First-principles data

An O atom (bonded to 2 In and 2 Ga; 3.02 Å from the defect) at an O vacancy (charge 0; the missing O was bonded to 1 In and 2 Ga; nearest metals Ga at 1.5 Å, In at 1.7 Å, Ga at 2.5 Å, Zn at 3.3 Å and In at 3.4 Å) in amorphous InGaZnO4 of low density (5.53 g/cm³) was studied in LAK on r2SCAN geometries (remark: such values missed their lab check; a learned potential made the glass), where its ¹⁷O quadrupolar coupling constant C_Q equals -1.44 MHz.
Within hybrid DFT (HSE06), a substitutional Mo impurity at the Zr site (Mo_Zr) in baddeleyite (O₂Zr) (total magnetic moment 1 μB for q = +1 and 2 μB for q = 0) (remark: such values missed their lab check) is found to have a full width at half maximum of the emission band at 0 K for electron capture at charge +1 of 0.59 eV.
Within DFT-LDA, the polar Pca2₁ phase of Hf₀.₅Zr₀.₅O₂ with 6.25 cat.% Y and compensating vacancies on 1.56% of O sites ((111)-oriented film, ε = -2% (biaxial), one Hf₁₅Zr₁₅Y₂O₆₃ special quasirandom structure, monodomain, x1 along the long cell axis, x3 along P referenced to fluorite) (remark: not checked against measurements) is found to have a substrate-clamped piezoelectric constant d33,f in the out-of-plane direction of -3.00 pm/V.
the reaction Al(CH3CH(CH3)O)(C2H5)* → Al(CH3CH(CH3)O)* + C2H5* on Al-terminated Al3Ti(110) was studied in rev-vdW-DF2 (remark: this method puts whole depositions too far uphill), where its reaction energy relative to isolated adsorbed species, without coadsorbate interactions equals 0.96 eV.